Calculated properties

1. C (space group Fd-3m), Al on C's site next to Be on C's site, charge 0, spin 1/2, about Cs symmetry, nucleus: C with 4 C at 1.53 to 1.55 Å, 2.41 Å from the atom with the most spin: r2SCAN on HSE06 geometries (remark: in a test radical the isotropic part was over 25% off the all-electron value) ¹³C isotropic hyperfine parameter a_iso 17.1 MHz, dipolar ¹³C hyperfine coupling constant T (A∥ = a_iso + 2T) 4.23 MHz
2. 4H-SiC, Mg_Si-Mg_Si associate, 4H polytype, charge +1, spin 5/2, on the hexagonal site of Si and the quasi-cubic site of Si, about Cs symmetry, nucleus: C with 2 Si at 1.81 to 1.82 Å and 2 Mg at 2.06 to 2.08 Å, with the most spin: PBEsol on HSE06 geometries (remark: not a gapped ground state in this method) ¹³C isotropic hyperfine parameter a_iso 7.00 MHz, dipolar ¹³C hyperfine coupling constant T (A∥ = a_iso + 2T) 7.84 MHz, Voronoi spin population of the atom 0.604 electrons